Computed values

With r2SCAN, we obtain for monoclinic Ni5Pd2Co5 [C2/m, monoclinic] an a-axis lattice constant of 10.52 Å, a unit cell dimension b of 3.635 Å, a c lattice constant of 8.004 Å, a density ρ of 9.682 g/cc, an avg. NN distance r_NN of 2.436 Å and an interaxial angle β in the conventional cell of 116.2 deg. Calculations on monoclinic Sn3Cd2Pb3S8 [Cm, monoclinic] with HSE06 yield a theoretical E_g (direct) of 0.585 eV. With rVV10, we obtain for orthorhombic C13H6F4O4Se [P2_12_12_1, orthorhombic] a modulus of rigidity (Hill average) of 5.40 GPa, a Young's modulus (Voigt–Reuss–Hill average) of 14.41 GPa and a Poisson's ratio ν_H in the Hill approximation of 0.333. With PBEsol, we obtain for orthorhombic Co4Fe2Si3Ge [Pmm2, orthorhombic] (+2% uniaxial strain along [001], other dimensions held) a density of states N(E) averaged over approximately E_F ± 0.2 eV of 0.764 states/eV per atom, a spin polarisation near the Fermi level of -24.39 %, a maximum spin magnetic moment on a single atom of 2.011 Bohr magnetons and an applied uniaxial stress (σ > 0 for tension) of 6.559 GPa.